RPBE//r²SCAN+rVV10 gives the reaction O-Mn(C5H5)* + H2 → O-MnH* + CpH (co-reactant's ligand exchange; following O-H* + MnCp2 → O-Mn(C5H5)* + CpH; the grafted Mn is bonded to one O and one OH of the surface) on α-cristobalite SiO2(101) with 4.9 single silanols per nm² (1.63 nm² cell) (remark: r2SCAN+rVV10 missed its lab check on barriers; a lower path may exist; a second program differs on some of this step's energies; the reference surface isn't in its lowest form; the reference surface relaxed to a lower form) a ΔE‡ (from the adsorbed state) of 1.01 eV, a ΔE_TS with reactants at infinite separation as reference of 1.09 eV, a backward barrier from the adsorbed products of 0.58 eV and an effective energy barrier including the desorption step (largest climb from any state to any later state) of 1.09 eV. HSE06-D3(BJ)//r²SCAN+rVV10 gives the etch step (*Ge)SiH2F → *GeF + SiH2(g) (SiH2 leaving) on Ge(111), with one H on each top Ge atom (1.25 nm² cell) (remark: r2SCAN+rVV10 missed its lab check on barriers; a lower path may exist; other bonds change too; the products lie above the transition state; the saddle covers only part of the step) an E_a of 2.85 eV and an overall E_a (max. rise from any state to a later one, incl. desorption) of 3.88 eV.